Simulation summary

- NiZr₂Si₂ (Immm, No. 71): r2SCAN meta-GGA density of states within about 0.2 eV of the Fermi level 0.647 states/eV per atom
- Bi₄CuPd₃Sr₂ (P4̄m2, No. 115), -0.8% [100] uniaxial strain: HSE06 hybrid DFT density of states within about 0.2 eV of the Fermi level 0.391 states/eV per atom, energy relative to the unstrained cell -0.033 meV/atom, uniaxial stress, positive in tension -0.165 GPa
- InCa₂ (Cmc2₁, No. 36): HSE06 hybrid DFT (remark: doubtful) density of states within about 0.2 eV of the Fermi level 0.317 states/eV per atom
- Ti5WMn4 (P4/mmm): DFT-LDA density of states within about 0.2 eV of the Fermi level 1.159 states/eV per atom